Simulation summary

compound & symmetry & case & method & remark & core-level Ta 4f binding-energy shift (relative to Ta on Hf's site at charge +1) [eV] & initial-state part of the Ta 4f shift (relative to Ta on Hf's site at charge +1) [eV] & final-state (screening) part of the Ta 4f shift (relative to Ta on Hf's site at charge +1) [eV] \\
\hline
ordered Hf₀.₅Zr₀.₅O₂ & Pc & tantalum-vacancy pair (TaHf–VHf), polar orthorhombic phase, Hf and Zr in alternate (001) planes, charge -1, atom: Ta with 7 O at 1.95 to 2.19 Å, part of the defect & r2SCAN ΔSCF & such values missed their lab check, which had only other elements; the frozen core may make Ta's shifts 10 to 20% too large & -0.57 & -0.58 & 0.01 \\